Simulation summary

Q: What does PBEsol give for trigonal AlNdSi2 in P-3m1 (+2.4% equibiaxial strain in (0001), other strain components zero) (remark: doubtful)?
A: The maximum first-shell bond length around neodymium is 3.497 Å.